| crystal | space group | theory | remark | phonon-limited resistivity at 673 K (along a) [μΩ cm] | phonon-limited resistivity at 673 K (along b) [μΩ cm] | phonon-limited resistivity at 673 K (along c) [μΩ cm] | phonon-limited resistivity at 673 K (averaged over directions) [μΩ cm] |
|---|---|---|---|---|---|---|---|
| molybdenum cobalt boride MoCo2B4 | Immm | r²SCAN + Boltzmann transport | this method missed its lab check | 29.5 | 25.2 | 41.0 | 30.6 |
| niobium boride Nb3B4 | Immm | RPBE + Boltzmann transport | the same calculation in r2SCAN missed its lab check | 23.2 | 30.1 | 32.8 | 28.1 |